Computed values

Calculations on a neutral O interstitial in Rh3Pt [I4/mmm] (32-atom cell, Pt-rich) with GGA-PBEsol yield a formation energy of 1.68 eV.
Calculations on tetragonal Al3 Ru2 [I4/mmm] with HSE yield a density of states within about 0.4 eV of the Fermi level of 0.191 states/eV per atom.
With r²SCAN, we obtain for Cd4HgS2Se3 [Cm] a lattice constant a of 22.22 Å, a lattice constant b of 4.279 Å, a lattice constant c of 6.038 Å, a density of 5.720 g/cm³, a mean distance to the nearest neighbour of 2.583 Å and a β of the conventional cell of 105.8 °.
With PBEsol+SOC, we obtain for rhombohedral Cu1 O2 Sm1 (112̄0) [R3̄m] (3.6 Å film) a largest spin moment on one atom of 5.042 μB and a largest orbital moment on one atom, in size of 1.959 μB.